Simulation summary

1. TaTiRu2 in P4/mmm, (110) facet, 6.6 Å film: GGA-PBE mean nearest-neighbour distance 2.655 Å, z_max − z_min of the slab's atomic positions 4.486 Å, closest atom–atom distance 2.603 Å
2. CoCuAl in F-43m, (110) facet, 3.9 Å film: GGA-PBE mean nearest-neighbour distance 2.390 Å, z_max − z_min of the slab's atomic positions 2.698 Å, closest atom–atom distance 2.367 Å
3. YNbO4 in P2/c, (001) facet, 5.3 Å film: GGA-PBE mean nearest-neighbour distance 1.933 Å, z_max − z_min of the slab's atomic positions 4.598 Å, closest atom–atom distance 1.840 Å
4. ordered GaSe0.75S0.25 in Cm, atomically thin sheet, 1 layer: r2SCAN+D3(BJ) mean nearest-neighbour distance 2.407 Å, vertical height h between the lowest and highest atoms 4.791 Å, cell parameter a 3.711 Å, b 6.422 Å